DFT results

- BaAg2GeSe2S2 (space group Fmm2): GGA-PBEsol formation energy from the elements -0.74 eV/atom
- Ca6PdAu5 (space group Cmmm): HSE (remark: doubtful: it includes the strain energy of another functional's geometry) formation energy from the elements -0.72 eV/atom